DFT results

ordered Ga0.5Al0.5As0.5Sb0.5 [No. 160], -1.5% biaxial strain in the (0001) plane by DFT-PBEsol => calculated band gap 0.28 eV
VSSe, free-standing 2D crystal by hybrid DFT (HSE06) => calculated band gap 0.97 eV
Al6Te2Se3S [Cm] by HSE06@PBE => calculated band gap 1.79 eV
NaNbO3 [R3c] by HSE06@PBE => calculated band gap 4.68 eV [measured: NaNbO3 (Pbcm): band gap = 3.48 eV]